Simulation summary

- clean Ru(0001), reaction C8H10N* + H2O → PhNMe2 + OH* at a full inhibitor layer of N,N-dimethylaniline (bound by PhNMe2 → C8H10N* + ½ H2; 1.9 per nm²), supercell area 1.57 nm², p_gas = 10 Pa: transition-state theory on optB88-vdW//r2SCAN+rVV10 (remark: r2SCAN+rVV10 missed its lab check on layers' densities and losses) Arrhenius-form activation energy for release of the gaseous product from the surface at 250 °C 1.57 eV, log10 of the desorption rate constant of the gaseous product in s⁻¹ at 250 °C 5.7